With GGA-PBEsol, we obtain for ordered Mg$_{0.5}$Cd$_{0.5}$SiAs$_2$ (space group I-4) a V/N of 24 Å³/atom. With RPBE, we obtain for the (111) surface of bcc Fe (space group Im-3m) (4.8 Å film) a vacuum work function of 3.8 eV. In the lab, the (111) surface of Fe (Im-3m) shows a work function of 4.81 eV (bcc, single crystal, (111) face, photoemission). Calculations on N substituting for O in cubic BaZrO3 (space group Pm-3m) (16.7% N) with vdW-DF2 yield a net magnetic moment of the simulation cell (spin only) of 1 μ_B and a maximum local spin moment of 0.821 μ_B. Calculations on the (111) facet of Cs$_2$SnI$_6$ (space group Fm-3m) (7.0 Å film) with PBE0@PBE yield a valence band maximum below the vacuum level of 6.9 eV. When Cs2SnI6 (Fm-3m) is measured, the ionisation energy is 5.92 eV (approximate value, X-ray photoelectron spectroscopy).